Computed values

Crystal & Space group & System & Functional & Remark & Result \\
\hline
monoclinic Ga2O3 & - & complex formed by Ga-site Si and Ga-site Li, charge +1, spin 1, on the Ga site with 4 O at a mean 1.84 Å and the Ga site with 4 O at a mean 1.84 Å, about C1 symmetry, nucleus: O with 2 Ga at 1.90 to 2.01 Å and 1 Li at 1.95 Å, 2.95 Å from the atom with the most spin & DD-PBE0 on HSE06 geometries & - & ¹⁷O hyperfine coupling (Axx + Ayy + Azz)/3 -30.6 MHz; anisotropic ¹⁷O hyperfine coupling constant b (A∥ = a + 2b) -64.0 MHz; e²qQ/h for ¹⁷O -12.7 MHz; local spin population from Voronoi analysis 0.842 electrons \\
monoclinic ZrO2 & - & complex formed by a native O interstitial and Zr-site Nb, charge -2, spin 1/2, about C1 symmetry, nucleus: O with 2 Zr at 2.03 to 2.13 Å and 1 Nb at 2.06 Å, 2.06 Å from the atom with the most spin & PBEsol on HSE06 geometries & - & ¹⁷O hyperfine coupling (Axx + Ayy + Azz)/3 4.14 MHz; anisotropic ¹⁷O hyperfine coupling constant b (A∥ = a + 2b) -3.28 MHz; e²qQ/h for ¹⁷O -1.46 MHz; local spin population from Voronoi analysis 0.037 electrons \\
theta-Al2O3 & - & complex formed by an O monovacancy and an O monovacancy, charge -1, spin 1/2, on the O site with 3 Al at a mean 1.83 Å and the O site with 3 Al at a mean 1.79 Å, about C1 symmetry, nucleus: O with 4 Al at 1.84 to 2.00 Å, 4.42 Å from the atom with the most spin & r²SCAN on HSE06 geometries & in a test radical the isotropic part was over 25% off the all-electron value & ¹⁷O hyperfine coupling (Axx + Ayy + Azz)/3 -43.6 MHz; anisotropic ¹⁷O hyperfine coupling constant b (A∥ = a + 2b) -3.42 MHz \\
c-In2O3 & - & complex formed by In-site Ga and In-site Al, charge +1, spin 1/2, on the In site with 6 O at a mean 2.18 Å and the In site with 6 O at a mean 2.19 Å, about C1 symmetry, nucleus: O with 1 Al at 1.96 Å and 2 In at 2.22 to 2.35 Å, with the most spin & PBEsol on HSE06 geometries & - & ¹⁷O hyperfine coupling (Axx + Ayy + Azz)/3 -24.9 MHz; anisotropic ¹⁷O hyperfine coupling constant b (A∥ = a + 2b) -86.2 MHz; e²qQ/h for ¹⁷O -7.88 MHz; local spin population from Voronoi analysis 0.579 electrons \\
baddeleyite-type HfO2 & - & complex formed by Hf-site Sn and Hf-site Al, charge 0, spin 1/2, about C1 symmetry, nucleus: O with 1 Al at 1.85 Å and 2 Hf at 2.04 to 2.13 Å, 2.64 Å from the atom with the most spin & DD-PBE0 on HSE06 geometries & a lower, rearranged state exists & ¹⁷O hyperfine coupling (Axx + Ayy + Azz)/3 -6.65 MHz; anisotropic ¹⁷O hyperfine coupling constant b (A∥ = a + 2b) -6.61 MHz; e²qQ/h for ¹⁷O -1.07 MHz; local spin population from Voronoi analysis 0.036 electrons \\
zircon-type HfSiO4 & - & Hf-site Cu, charge -2, spin 1/2, about C2v symmetry, nucleus: O with 1 Si at 1.63 Å and 2 Hf at 2.10 to 2.31 Å, 4.52 Å from the atom with the most spin, mean of 2 alike & PBEsol on HSE06 geometries & - & ¹⁷O hyperfine coupling (Axx + Ayy + Azz)/3 -2.69 MHz; anisotropic ¹⁷O hyperfine coupling constant b (A∥ = a + 2b) -1.44 MHz; e²qQ/h for ¹⁷O -2.69 MHz; local spin population from Voronoi analysis 0.008 electrons \\
C-type Y2O3 & - & complex formed by Y-site Hf and Y-site Ge, charge -1, spin 1/2, on the Y site with 6 O at a mean 2.28 Å and the Y site with 6 O at a mean 2.28 Å, about C1 symmetry, nucleus: O with 1 Hf at 2.05 Å and 2 Y at 2.26 to 2.27 Å, 3.18 Å from the atom with the most spin & r²SCAN on HSE06 geometries & in a test radical the isotropic part was over 25% off the all-electron value & ¹⁷O hyperfine coupling (Axx + Ayy + Azz)/3 -13.0 MHz; anisotropic ¹⁷O hyperfine coupling constant b (A∥ = a + 2b) -2.81 MHz \\
quartz (SiO2) & P3221, No. 154 & complex formed by Na at an interstitial site and O-site S, charge 0, spin 1/2, about C1 symmetry, nucleus: O with 2 Si at 1.59 to 1.73 Å and 1 Na at 2.48 Å, 1.73 Å from the atom with the most spin & HSE06 hybrid DFT & - & ¹⁷O hyperfine coupling (Axx + Ayy + Azz)/3 -114 MHz; anisotropic ¹⁷O hyperfine coupling constant b (A∥ = a + 2b) -17.9 MHz; e²qQ/h for ¹⁷O -4.64 MHz; quadrupole asymmetry parameter 0.35; local spin population from Voronoi analysis 0.123 electrons; PAW-sphere s spin population of the atom 0.013 electrons \\
hexagonal La2O3 & - & complex formed by O-site N and La-site Al, charge 0, spin 1/2, on the O site with 6 La at a mean 2.73 Å, about Cs symmetry, nucleus: O with 1 Al at 1.80 Å and 3 La at 2.55 to 2.66 Å, 3.2 Å from the atom with the most spin, mean of 2 alike & DD-PBE0 on HSE06 geometries & this charge is never the stable one & ¹⁷O hyperfine coupling (Axx + Ayy + Azz)/3 -4.30 MHz; anisotropic ¹⁷O hyperfine coupling constant b (A∥ = a + 2b) -3.00 MHz; e²qQ/h for ¹⁷O -1.52 MHz; local spin population from Voronoi analysis 0.018 electrons \\
rock salt MgO & - & Mg-site Nb, charge +1, spin 1, about D4h symmetry, nucleus: O with 1 Nb at 2.11 Å and 5 Mg at 2.12 to 2.15 Å, 2.11 Å from the atom with the most spin, mean of 4 alike & DD-PBE0 on HSE06 geometries & - & ¹⁷O hyperfine coupling (Axx + Ayy + Azz)/3 0.00 MHz; anisotropic ¹⁷O hyperfine coupling constant b (A∥ = a + 2b) -3.70 MHz; e²qQ/h for ¹⁷O 1.12 MHz; local spin population from Voronoi analysis 0.057 electrons \\
rutile GeO2 & P42/mnm, No. 136 & Ge-site Cd, charge 0, spin 1, about D2h symmetry, nucleus: O with 2 Ge at 1.84 Å and 1 Cd at 2.04 Å, 2.04 Å from the atom with the most spin, mean of 2 alike & HSE06 hybrid DFT & - & ¹⁷O hyperfine coupling (Axx + Ayy + Azz)/3 -31.6 MHz; anisotropic ¹⁷O hyperfine coupling constant b (A∥ = a + 2b) -17.8 MHz; e²qQ/h for ¹⁷O 9.09 MHz; quadrupole asymmetry parameter 0.22; local spin population from Voronoi analysis 0.202 electrons; PAW-sphere s spin population of the atom 0.009 electrons \\
HfZrO4 & Pc, No. 7 & complex formed by H at an interstitial site and Hf-site Sc, polar orthorhombic phase, Hf and Zr in alternate (001) planes, charge +1, spin 1/2, about C1 symmetry, nucleus: O with 2 Zr at 2.04 to 2.14 Å and 1 Hf at 2.15 Å, 2.77 Å from the atom with the most spin & r²SCAN on HSE06 geometries & in a test radical the isotropic part was over 25% off the all-electron value & ¹⁷O hyperfine coupling (Axx + Ayy + Azz)/3 -5.43 MHz; anisotropic ¹⁷O hyperfine coupling constant b (A∥ = a + 2b) -4.63 MHz \\
anatase (TiO2) & - & complex formed by Ti-site Y and O-site N, charge -1, spin 1/2, about C2v symmetry, nucleus: O with 2 Ti at 1.85 to 1.93 Å and 1 Y at 2.14 Å, 2.73 Å from the atom with the most spin, mean of 2 alike & DD-PBE0 on HSE06 geometries & this charge is never the stable one & ¹⁷O hyperfine coupling (Axx + Ayy + Azz)/3 -0.29 MHz; anisotropic ¹⁷O hyperfine coupling constant b (A∥ = a + 2b) 0.64 MHz; e²qQ/h for ¹⁷O -0.59 MHz; local spin population from Voronoi analysis 0.004 electrons \\
rutile SnO2 & P42/mnm, No. 136 & Sn-site Pd, charge +1, spin 1/2, about C2v symmetry, nucleus: O with 1 Pd at 1.95 Å and 2 Sn at 2.10 Å, 3.9 Å from the atom with the most spin & HSE06 hybrid DFT & - & ¹⁷O hyperfine coupling (Axx + Ayy + Azz)/3 -0.41 MHz; anisotropic ¹⁷O hyperfine coupling constant b (A∥ = a + 2b) -9.21 MHz; local spin population from Voronoi analysis 0.036 electrons; Np↑ − Np↓ in the atom's PAW sphere 0.030 electrons \\